[r2SCAN meta-GGA] NaCsF2 (space group P4/nmm): total magnetic moment per atom = 0.0 Bohr magnetons per atom
[r2SCAN+rVV10] HgNa4F4 (space group I4/mmm): total magnetic moment per atom = 0.0 Bohr magnetons per atom
[r2SCAN+rVV10] HgCuSbTeSe2 (space group Cmc2_1): total magnetic moment per atom = 0.0 Bohr magnetons per atom
[r2SCAN+rVV10] BiCdO2Br (space group I4mm): total magnetic moment per atom = 0.0 Bohr magnetons per atom
[r2SCAN meta-GGA] AuWTi2 (space group Fm-3m): total magnetic moment per atom = 0.0 Bohr magnetons per atom
[r2SCAN+U+rVV10] MnNaCsI4 (space group I222) (remark: the magnetic order is undecided): total magnetic moment per atom = 0.7 Bohr magnetons per atom
[r2SCAN meta-GGA] ZnCo2Ce2 (space group Cmce) (remark: the magnetic order is undecided): total magnetic moment per atom = 0.2 Bohr magnetons per atom
[r2SCAN+U+rVV10] clinopyroxene MnNaGe2O6: total magnetic moment per atom = 0.4 Bohr magnetons per atom